DFT results

When the reaction Mo((CH3)3CN)2(N(CH3)2)2(g) + 2 AlH3(N(CH3)3)(g) → Mo(s) + 2 AlH3(g) + 6 CH3NCH2(g) + 3 C2H6(g) is calculated with ωB97M-V with measured sublimation enthalpies (remark: this method missed its lab check), the ΔH_298K for the reaction is 5.94 eV.
When the gas–solid reaction CoH(PF3)4(g) + 2 SiH3N(CH3)2(g) → CoSi2(s) + 4 PF3(g) + 2 CH3NCH2(g) + 9/2 H2(g), written per CoH(PF3)4 molecule is calculated with ωB97M-V with measured sublimation enthalpies and rev-vdW-DF2's formation energy of the solid (remark: this method missed its lab check), the ΔH_298K for the reaction is 1.93 eV.